Calculated properties

| Crystal | Space group | Case | Method | Remark | Result |
|---|---|---|---|---|---|
| α-quartz SiO2 | P3221 | N on O's site next to interstitial Na, charge -1, spin 1/2, about C1 symmetry, nucleus: O with 2 Si at 1.60 to 1.66 Å, 1.66 Å from the atom with the most spin | HSE06 | this charge is never the stable one | p-orbital spin population in the atom's PAW sphere 0.017 electrons |
| silicon carbodiimide nitride (Si2CN4) | Aea2, no. 41 | Ga at the C position (Ga_C) | HSE06 | not checked against measurements | FWHM at 300 K of the luminescence from electron capture by a centre of charge 0 0.65 eV |